Task: estimate the SevenNet-0 (machine-learned potential) result for a (11-20)-oriented SrPbF4 surface (R-3m, rhombohedral) (6.2 Å film).
Answer: surface energy 0.45 J/m2

Q: What does PET-MAD-S 1.6+D3(BJ) (machine-learned potential) give for a (010)-oriented Al5PAs3Sb surface (Imm2, orthorhombic) (4.1 Å film)?
A: The surface energy is 0.77 J/m2.

Task: estimate the PET-MAD-S 1.6 (machine-learned potential) result for a (010)-oriented MnP-type PtSi surface (7.2 Å film).
Answer: surface energy 1.60 J/m2

Q: What does PET-OMat-S (machine-learned potential) give for a (001)-oriented RbFeS2 surface (C2/c, monoclinic) (4.8 Å film)?
A: The surface energy is 0.38 J/m2.

As measured, ZrO2 (monoclinic, P21/c) has a mean surface energy of 3.4 J/m² (surface enthalpy, anhydrous surface, averaged over facets, calorimetry on nanoparticles).
Q: What does GGA-PBEsol give for a (100)-oriented ZrO2 surface (C2/m, monoclinic) (12.6 Å film)?
A: The surface energy is 0.90 J/m2.

Q: What does LDA give for the (110) surface of HfGeTe4 (Cmc21) (11.5 Å film) (remark: doubtful: it includes the strain energy of another functional's geometry)?
A: The surface energy is 0.71 J/m2.

Q: What does GGA-PBE give for the (100) surface of PtNiSi2 (Pmn21) (5.2 Å film) (remark: doubtful: it includes the strain energy of another functional's geometry)?
A: The surface energy is 1.64 J/m2.

Task: estimate the SevenNet-0+D3(BJ) (machine-learned potential) result for the (0001) surface of alpha-Ga2O3 (R-3c) (9.0 Å film).
Answer: surface energy 1.19 J/m2

Q: What does GGA-PBE give for a (110)-oriented L10 NiCu surface (P4/mmm, tetragonal) (10.6 Å film)?
A: The surface energy is 1.87 J/m2.

Task: estimate the GGA-PBEsol result for the (100) surface of InAl4P3As2 (Imm2) (4.0 Å film).
Answer: surface energy 0.69 J/m2

Task: estimate the GGA-PBEsol result for a (100)-oriented SrRu2As2 surface (I4/mmm, tetragonal) (6.2 Å film).
Answer: surface energy 1.57 J/m2

Q: What does RPBE give for a (11-20)-oriented wurtzite BP surface (P6_3mc, hexagonal) (9.5 Å film) (remark: doubtful: it includes the strain energy of another functional's geometry)?
A: The surface energy is 1.53 J/m2.

Q: What does GGA-PBE give for the (10-10) surface of Sc2AlN3 (P-3m1) (10.8 Å film)?
A: The surface energy is 2.94 J/m2.

Task: estimate the rigid-ion Morse (force field) result for a (100)-oriented Sr2ZrTiO6 surface (I4/m, tetragonal) (11.1 Å film).
Answer: surface energy 1.73 J/m2

Q: What does GGA-PBE give for the (11-20) surface of MgCdZnO3 (P3m1) (10.0 Å film) (remark: doubtful: it includes the strain energy of another functional's geometry)?
A: The surface energy is 0.98 J/m2.

Q: What does revPBE give for a (001)-oriented HfCuGe surface (I4/mmm, tetragonal) (6.7 Å film) (remark: doubtful: it includes the strain energy of another functional's geometry)?
A: The surface energy is 1.62 J/m2.

Task: estimate the BLYP result for the (111) surface of cubic Ag2O (Pn-3m) (10.9 Å film) (remark: doubtful: it includes the strain energy of another functional's geometry).
Answer: surface energy 0.34 J/m2

Q: What does CHGNet 0.3.0+D3(BJ) (machine-learned potential) give for a (0001)-oriented trigonal Te surface (11.9 Å film)?
A: The surface energy is 0.19 J/m2.

Q: What does PBE+D3 give for a (10-11)-oriented AuInSn surface (R-3m, rhombohedral) (8.0 Å film) (remark: doubtful: it includes the strain energy of another functional's geometry)?
A: The surface energy is 0.77 J/m2.

Task: estimate the GGA-PBEsol result for a (11-20)-oriented TiMoN2 surface (P-6m2, hexagonal) (4.3 Å film).
Answer: surface energy 3.00 J/m2

Task: estimate the GGA-PBE result for a (001)-oriented Ta2Nb2Mo2C3 surface (C2/m, monoclinic) (7.0 Å film) (remark: doubtful: it includes the strain energy of another functional's geometry).
Answer: surface energy 2.31 J/m2

Q: What does GGA-PBEsol give for the (11-20) surface of rhombohedral Al4C3 (R-3m) (5.0 Å film)?
A: The surface energy is 2.11 J/m2.

Q: What does GGA-PBEsol give for a (110)-oriented Heusler TiRu2Al surface (Fm-3m, cubic) (17.0 Å film)?
A: The surface energy is 2.55 J/m2.

Task: estimate the LDA result for a (010)-oriented HfZrO4 surface (P2_1/m, monoclinic) (7.2 Å film) (remark: doubtful: it includes the strain energy of another functional's geometry).
Answer: surface energy 1.32 J/m2

Task: estimate the GGA-PBE result for a (010)-oriented In2GaAlN4 surface (Cm, monoclinic) (8.4 Å film).
Answer: surface energy 1.42 J/m2

Q: What does SevenNet-l3i5 (machine-learned potential) give for a (110)-oriented InSb-I surface (6.8 Å film)?
A: The surface energy is 0.31 J/m2.

Q: What does GGA-PBE give for a (11-20)-oriented SnPbSTe surface (R3m, rhombohedral) (6.6 Å film)?
A: The surface energy is 0.33 J/m2.

Q: What does GGA-PBEsol give for the (110) surface of Fe2CoNi (P4/mmm) (4.1 Å film)?
A: The surface energy is 2.25 J/m2.

Task: estimate the SevenNet-0 (machine-learned potential) result for a (110)-oriented chalcopyrite-type ZnSiP2 surface (13.4 Å film).
Answer: surface energy 0.63 J/m2

Q: What does MACE-MPA-0 (machine-learned potential) give for a (100)-oriented Ga3PAsSb surface (Imm2, orthorhombic) (8.2 Å film)?
A: The surface energy is 0.50 J/m2.

Q: What does PET-MAD-S 1.6 (machine-learned potential) give for a (11-20)-oriented Ge2SiC surface (P3m1, trigonal) (3.5 Å film)?
A: The surface energy is 0.49 J/m2.

Task: estimate the LDA result for a (11-20)-oriented WC-type MoN surface (P-6m2, hexagonal) (7.1 Å film) (remark: doubtful: it includes the strain energy of another functional's geometry).
Answer: surface energy 2.52 J/m2